DFT results

HSE06 predicts that Cd2SSe (space group P-4m2) (P-4m2 order with 33% unlike pairs) (remark: doubtful: it includes the strain energy of another functional's geometry) has an energy difference ΔE with respect to the I212121 ordered configuration of 0.831 meV per atom. GFN1-xTB (tight binding) gives SiGe (space group Cm) an energy difference ΔE with respect to the I212121 ordered configuration of 4.122 meV per atom.